Calculated properties

formula  symmetry  system  measured  theory  remark  result
Co21Cu6Al25Ge2  #166  neutral cobalt vacancy, cobalt chemical potential at its upper limit  -  r2SCAN  -  ΔE_f 0.23 eV
MnPdAu  P1  (-211) surface  -  r2SCAN  -  surface energy σ 1.32 J/m²
Na3Ti14N18  P-31m  -  -  r2SCAN  -  crystallographic density D_x 4.50 g/cm^3; cohesive energy E_c 6.07 eV per atom; D(E_F) 0.273 per eV per atom
Ag7CuMnGa7O8S8  P1  -  -  HSE06  -  theoretical VBM–CBM gap 0.76 eV
Fe3Ni9Zn2P7  #174  -  -  r2SCAN  -  theoretical VBM–CBM gap 0.00 eV
Cd2ZnBeS4  #7  -  -  the study of doping limits (r2SCAN, against HSE06's band edges)  -  E_pin(p-type) − E_VBM -0.16 eV; n-type pinning energy below the CBM 0.06 eV
TiMnFe4Si2  #123  -  -  r2SCAN  -  modulus of rigidity (G) 146 GPa; Young's modulus of elasticity 366 GPa
Se8S  P3121  -  -  r2SCAN  -  atomic volume 29.1 Å³ per atom
Er10ZrCoNi7Bi11  #1  -  -  r2SCAN+rVV10  4f moments left out  magnetic moment per atom 0.00 μB/atom
Cu16B15PSe16S16  #1  -  -  r2SCANh  -  theoretical VBM–CBM gap 1.51 eV
Pt5Te4  I4/m  -  -  r2SCAN  -  bulk elastic modulus 76 GPa
NaNbO3  P212121  -  -  a fit to the RPA's screening (on r2SCAN's bands)  -  inverse screening length 1.36 Å⁻¹
FeCo2C  P-3m1  -  -  r2SCAN  -  atomic volume 9.9 Å³ per atom
Ra2CeO4  I4/mmm  -  -  r2SCAN  -  formation energy per atom -3.14 eV per atom
dirhodium trisulfate (Rh2(SO4)3)  #148  -  density 3.94 g/cm³  r2SCAN+rVV10  -  crystallographic density D_x 3.95 g/cm^3; E_compound − E_competing phases -126 meV atom⁻¹; cohesive energy E_c 4.47 eV per atom
NASICON-type NTP  -  -  -  HSE06  -  theoretical VBM–CBM gap 4.27 eV